First-principles data

With rev-vdW-DF2, we obtain for GaAg₂SrSi (100) (space group #107) (8.9 Å slab) a density of states within about 0.2 eV of the Fermi level of 0.384 states/eV per atom. Calculations on AlCu₃Ni₄ (space group #139) with SevenNet-0 (machine-learned potential) yield a lowest optical phonon at the zone centre (negative if imaginary) of 133.7 cm⁻¹. Calculations on manganese dioxide (001) (space group #227) (8.0 Å slab) with r²SCAN+rVV10 (remark: not the ground state) yield a surface energy of 1.43 J/m2. With GGA-PBEsol, we obtain for CuNiPdLa₂ (001) (space group #11) (14.0 Å slab) a work function of 3.31 eV. With r²SCAN+rVV10, we obtain for FrRbMnF6 (space group F-43m) a largest spin moment on one atom of 2.575 μB. Calculations on a (0001) film of Ge3N4 (about 8 Å thick) with BLYP yield a theoretical band gap of 0.78 eV. With MS-PBEl, we obtain for a Si(Cu)× center in MnCu₂SiS₄ (space group #31) (pure-element reservoirs, 32-atom supercell) (remark: doubtful: it includes the strain energy of another functional's geometry) a defect formation energy of 2.54 eV. With optB88-vdW, we obtain for the (11-20) surface of WCo (space group R-3m) (6.7 Å film) a work function of 3.90 eV. With optB88-vdW, we obtain for the (10-10) surface of Sc2Ni3Zn (space group P63/mmc) (8.6 Å film) a density of states within about 0.2 eV of the Fermi level of 0.787 states/eV per atom. With r²SCAN, we obtain for RbAg3Se2 (space group P-3m1) an elastic constant C33 of 11.08 GPa, an elastic constant C44 of 10.94 GPa, a Poisson's ratio (Hill average) of 0.251, a longitudinal speed of sound in a polycrystal of 2.209 km/s, a transverse speed of sound in a polycrystal of 1.273 km/s and an elastic Debye temperature of 133.4 K. With PBEsol+DMFT, we obtain for a V(Al)× center in AlCrSe₃ (space group #36) (30-site supercell) a largest lasting moment of a d shell in the paramagnet of 3.275 μB and a largest instantaneous moment of a d shell of 3.475 μB. Calculations on a V(Ba)× center (4-fold site) in InCuBa₃ (space group #12) (30-site supercell) with GGA-PBEsol (remark: doubtful: a reported test of magnetic order or of stability may not show what is said of it) yield a density of states within about 0.4 eV of the Fermi level of 0.993 states/eV per atom. With MS0, we obtain for a V(Se)× center (next to 1 Mo and 2 Ta) in a sheet of MoTaSe₄ (36-site supercell) a density of states within about 0.4 eV of the Fermi level of 0.386 states/eV per atom. With SevenNet-l3i5 (machine-learned potential), we obtain for InHgTlBrCl₅ (space group #1) a volume of 33.3 Å³/atom. With HISS, we obtain for a sheet of Ti2PSe2 (space group R-3m) (3 layers) a density of states within about 0.2 eV of the Fermi level of 0.320 states/eV per atom. Calculations on a Ga(Al)× center (4-fold site) in Al₃GaZn₄Y₂ (space group #115) (pure-element reservoirs, 30-atom supercell) with HSE (remark: doubtful: it includes the strain energy of another functional's geometry) yield a defect formation energy of -0.03 eV.